Simulation summary

formula; symmetry; system; method; remark; result
the reaction HCN* → CH* + N* on Si-terminated tetragonal MoSi2(112) precovered with 16.9 Si per nm²; -; 1.24 nm² cell; harmonic transition-state theory on rev-vdW-DF2; "this method missed its lab check on clean surfaces' barriers; the surface itself rearranges; the layer rearranges into a lower form than its reference; the layer has a lower arrangement that the search missed; the barrier may be too high, as the path starts above the reactants' lowest state; counts from the reactant's rearranged layer; the top may be too high, as its layer is in a higher form than the reactant's"; "log10 of the forward rate constant in s⁻¹ (200 °C) 0.2; log10 of the forward rate constant in s⁻¹ (300 °C) 2.4; log10 of the forward rate constant in s⁻¹ (400 °C) 4.0; log10 of the backward rate constant in s⁻¹ (300 °C, per site at unit coverages) -0.9"
gas-phase ion-pair formation e⁻ + AlMe(CF3) → Al(CF3)⁺ + CH3⁻ + e⁻; -; -; B2GP-PLYP-D3(BJ)//ωB97X-D3(BJ); not checked against measurements; thermochemical threshold energy at 0 K 10.49 eV
gaseous TiF4(OH2); -; name: aquatetrafluorotitanium; ωB97M-V//ωB97X-D3(BJ); -; "O 2p share of the orbital emptied by vertical ionization 54 %; F 2p share of the orbital emptied by vertical ionization 46 %; root-mean-square radius of the orbital emptied by vertical ionization 1.8 Å"
α-quartz SiO2(0001) with 9.7 geminal silanols per nm²; -; etch step (*O)2SiF(OH) + H2O(g) → (*O)SiF(OH)2 + *OH (H2O breaking the Si-O back bond), 1.44 nm² cell; transition-state theory on r2SCAN+rVV10; "this method missed its lab check on barriers; a higher saddle may lie on the way"; "log10 of the rate of crossing the barrier in s⁻¹ (from the gas at 1 Torr, per free site, 25 °C) -14.5; log10 of the rate of crossing the barrier in s⁻¹ (from the gas at 1 Torr, per free site, 250 °C) -7.5; log10 of the rate of crossing the barrier in s⁻¹ (from the gas at 1 Torr, per free site, 600 °C) -3.6; log10 of the rate constant of crossing the barrier in s⁻¹ (from the adsorbed state, 25 °C) -12.8; log10 of the rate constant of crossing the barrier in s⁻¹ (from the adsorbed state, 250 °C) -2.2; log10 of the rate constant of crossing the barrier in s⁻¹ (from the adsorbed state, 600 °C) 3.3"
GaN (gallium mononitride); -; Sb dopant on a Ga site, charge +1, spin 1/2, about C3v symmetry, nucleus: Ga with 4 N at 1.95 Å, 3.05 Å from the atom with the most spin; HSE; -; "quadrupole coupling eQVzz/h of ⁶⁹Ga 1.62 MHz; field-gradient asymmetry η 0.00; net spin on the atom (in its Voronoi cell) 0.002 electrons; net p spin on the atom (in its PAW sphere) -0.001 electrons"
Cu (copper); Fm-3m; substitutional F-S pair (both on Cu sites), 3.74 Å pair in a 108-site cell, parent sites 4.37 Å apart, 2 host atoms common to both first shells; r²SCAN; this method missed its lab check on indium's pairs in Cu and Ag; binding energy (positive if they attract) 0.014 eV
wurtzite cadmium monosulfide; P63mc; Ni dopant on a Cd site; r2SCAN+rVV10 with HSE06 band edges; "such peaks were too low in GaN; this method missed its lab check on levels"; emission peak if radiative (electron capture at charge +1) 1.47 eV
diffusion of the interstitial H along the (112)[1-10] symmetric tilt grain boundary in C11b WSi2; -; -; GGA-PBEsol; not checked against measurements; segregation energy from the same defect in bulk WSi2 (negative if bound) -1.10 eV
amorphous InGaZnO4 of low density (5.24 g/cm³); -; O atom (bonded to 1 In, 1 Ga and 2 Zn at 1.87 to 2.09 Å), defect-free, quenched sample 6; HSE06 on r2SCAN geometries; "such values missed their lab check; a learned potential made the glass"; quadrupole coupling C_Q of ¹⁷O 3.41 MHz
bare Ru(0001) surface relative to amorphous SiO2 with 4.1 OH nm⁻²; -; "initial uptake of bis(cyclopentadienyl)ruthenium after the inhibitor (dimethylamino)trimethylsilane (100 Pa; a layer with a one-molecule gap in each cell wherever it stays), p_precursor = 10 Pa"; transition-state theory on r2SCAN+rVV10 (no better than guessing on published processes); "this method missed its lab check on sticking probabilities; first steps on ideal surfaces, not a film's selectivity; one patch of a glass that a learned potential made; the slab has a lower form; this approach missed its lab check on selectivity; uptake on Ru(0001) may be too high; uptake on SiO2 may be too high"; "log10 of the uptake rate on Ru(0001) over that on SiO2 (150 °C) 23.6; log10 of the uptake rate on Ru(0001) over that on SiO2 (250 °C) 19.8"
4H-SiC; P63mc; C on Si's site next to a vacancy of Si, 4H polytype, charge -2, spin 1, on the hexagonal site of Si and the quasi-cubic site of Si, about C1 symmetry, nucleus: Si with 4 C at 1.82 to 1.91 Å, 3.78 Å from the atom with the most spin; PBEsol on HSE06 geometries; the isotropic part lacks core polarization; "isotropic ²⁹Si hyperfine coupling a 10.3 MHz; axial ²⁹Si hyperfine coupling b (A∥ = a + 2b) 0.19 MHz"
t-ZrO2 (P42/nmc); -; epitaxially strained to the (101) plane of the polar phase at +1% biaxial strain, in its own lowest-energy orientation; r²SCAN; not checked against measurements; calculated band gap 4.56 eV